First-principles data

Within HSE, Al2Pd5Pu in No. 12 is found to have a density of states within about 0.4 eV of the Fermi level of 0.210 states/eV per atom and a largest spin moment on one atom of 4.757 μB. Within SOGGA, a (110) film of Rb2MnCu2Te4 (about 8 Å thick (on the ordered crystal's own axes), with S for the outermost Te) is found to have a largest spin moment on one atom of 3.021 μB. Within HSE06+D3, Si2Te2I in No. 2 (remark: doubtful: the cells may differ in a second way, such as a distortion that only some of them made, so their differences needn't come from the stated change) is found to have a calculated smallest direct gap of 2.489 eV. A hydrogen dopant on an oxygen site (HO) (next to 1 Ga and 2 Sc) in GaScO3 in No. 15 (1 of 24 replaced) was studied in r²SCAN, where its net spin moment of the cell equals 1 μB and its largest spin moment on one atom equals 0.136 μB. A sheet of AlTe was studied in GGA-PBEsol, where its calculated band gap equals 1.73 eV. A gold dopant on a silver site (AuAg) in InAg2Mg in No. 225 (1 of 16 replaced) was studied in PET-OMat-S (machine-learned potential), where its substitution energy equals -0.53 eV. An arsenic dopant on an oxygen site (AsO) (site 2 of 2) in trirutile magnesium tantalate (1 of 24 replaced) was studied in r²SCAN, where its lattice constant a equals 4.789 Å, its lattice constant c equals 9.333 Å, its mean distance from the doped site to its 3 nearest neighbours equals 2.444 Å and its change in volume per atom equals 4.298 %. WV in No. 129 was studied in GGA-PBEsol, where its volume equals 14.3 Å³ per atom. The (110) facet of Ti3PN in No. 63 (9.1 Å thick layer) was studied in HSE (remark: doubtful: it includes the strain energy of another functional's geometry), where its surface energy equals 2.43 J/m². Within TASK, a (100) film of WMo (about 8 Å thick) is found to have a density of states within about 0.2 eV of the Fermi level of 0.911 states/eV per atom. Within r²SCAN, the (110) surface of LuPo in Fm-3m (8.7 Å film) is found to have a density of states within about 0.2 eV of the Fermi level of 1.009 states/eV per atom. Au2AgSn4 in R-3m was studied in PET-OMat-S (machine-learned potential), where its bulk modulus equals 62 GPa.